A Cl_{Se} center (site 1 of 4) in triclinic ordered PtSe1.6Te0.4 (P-1) (1 in 16) was studied in rVV10, where its substitution energy equals 0.08 eV.
Within DFT (r2SCAN), the (11-20) surface of CaRuO3 (R-3c) (5.5 Å film) (remark: doubtful: the cell isn't fully relaxed) is found to have a net magnetization of 0.40 μB/atom.
A (101)-oriented surface of tetragonal TiY8 (I4/mmm) (8.8 Å film) was studied in r2SCAN+D3(BJ)-ATM+SOC, where its E_vac − EF equals 2.82 eV.
Within DFT (LDA), a (110)-oriented surface of monoclinic Sn2Mg (C2/m) (12.3 Å film) is found to have a theoretical bandgap energy of 0.00 eV.
A V_{Mg}^× center in tetragonal Pt6Mg2B (P4/mmm) (36-atom cell, from the pure elements) was studied in SevenNet-0 (machine-learned potential), where its energy of formation equals 2.94 eV.
TaTi2O6 (P42/mnm) was studied in DFT (r2SCAN), where its DOS near EF (about ±0.4 eV) equals 0.284 states/eV per atom, its spin polarisation near the Fermi level equals 72.51 % and its maximum spin magnetic moment on a single atom equals 0.372 Bohr magnetons.
YRhPt (C2/m) was studied in hybrid DFT (HSE06), where its DOS near EF (about ±0.4 eV) equals 0.601 states/eV per atom.
A (010)-oriented surface of monoclinic SnCdAsSb (Cc) (4.5 Å film) was studied in HSEsol, where its theoretical bandgap energy equals 1.37 eV.
An In_{Te}^× center in orthorhombic In2STe2 (Fdd2) (30-atom cell, from the pure elements) was studied in OFR2 (remark: doubtful: it includes the strain energy of another functional's geometry), where its energy of formation equals 1.39 eV.
The (010) surface of CsRbTlSb (Imm2) (12.4 Å film) was studied in DFT-PBEsol, where its E_vac − E_CBM equals 1.71 eV.
A (11-20)-oriented surface of trigonal Fe5Si (P-3m1) (7.9 Å film) was studied in hybrid DFT (HSE06), where its net magnetization equals 2.33 μB/atom.
Within vdW-DF, a Se_{O} center (6-fold site) in orthorhombic Cu2SrO3 (Cmmm) (1 in 18) (remark: doubtful: it includes the strain energy of another functional's geometry) is found to have a substitution energy of 3.79 eV.
A (11-20)-oriented surface of hexagonal CuBa2LiP2 (P-6m2) (4.3 Å film) was studied in hybrid DFT (HSE06), where its IP equals 2.49 eV.
A Fe_{Cu} center in tetragonal SnCdCu2Te4 (I-42m) (25% Fe) was studied in optPBE-vdW (remark: doubtful: the moment doesn't fit the electron count, so bands are partly filled on this k-mesh), where its M_tot per cell equals 3.125 Bohr magnetons and its maximum spin magnetic moment on a single atom equals 2.829 Bohr magnetons.
A Ga_{Co} center (next to 4 Al and 4 Hf) in trigonal Al2Co3Hf (P-3m1) (1 in 18) was studied in DFT-PBEsol, where its substitution energy equals 1.05 eV.
Within hybrid DFT (HSE06), the (010) surface of Sc2S2Te (Immm) (12.6 Å film) is found to have a theoretical bandgap energy of 1.92 eV.
Within MVS, a Pd_{Ru} center (next to 3 Al, 1 Co, 7 Cu and 3 Ru) in rhombohedral AlCu4CoRu2 (R3m) (1 in 8) is found to have a DOS near EF (about ±0.4 eV) of 0.558 states/eV per atom, a spin polarisation near the Fermi level of -26.93 %, a M_tot per cell of 13.51 Bohr magnetons and a maximum spin magnetic moment on a single atom of 2.105 Bohr magnetons.
Within DFT (r2SCAN), a V_{Pt}^× center (12-fold site) in tetragonal SnPt5Sb (P4/mmm) (28-atom cell) is found to have a DOS near EF (about ±0.4 eV) of 0.325 states/eV per atom.
A V_{Se}^× center (site 2 of 3) in monoclinic Y6AsSe5 (C2/m) (36-atom cell) was studied in hybrid DFT (HSE06), where its DOS near EF (about ±0.4 eV) equals 0.417 states/eV per atom.
Within r2SCAN+D3(BJ), triclinic Ti3Br2Cl4 (P1) is found to have a mixing energy relative to TiCl2 and TiBr2 in the R3m structure of 4.742 meV/atom.
Ni substituting for Al in delafossite CuAlO2 (R-3m) (1 in 7) was studied in hybrid DFT (HSE06), where its theoretical width of the largest electronic gap close to EF equals 2.716 eV, its theoretical electronic gap between occupied and empty levels equals 0.000 eV, its M_tot per cell equals 1 Bohr magnetons and its maximum spin magnetic moment on a single atom equals 1.649 Bohr magnetons.
Within r2SCAN+D3(BJ)-ATM+SOC, tetragonal PtNb2 (I4/mcm) is found to have a theoretical bandgap energy of 0.00 eV. As measured, PtNb2 (P42/mnm) has a band gap of 0 eV (a metal, no gap).
The (001) surface of Hf2VC3 (I4/mmm) (13.3 Å film) was studied in hybrid DFT (HSE06), where its E_vac − EF equals 3.44 eV.
Within DFT (r2SCAN), a Pb_{Hf} center (8-fold site) in hexagonal Hf5Ge3 (P6_3/mcm) (1 in 20) is found to have a DOS near EF (about ±0.4 eV) of 0.491 states/eV per atom.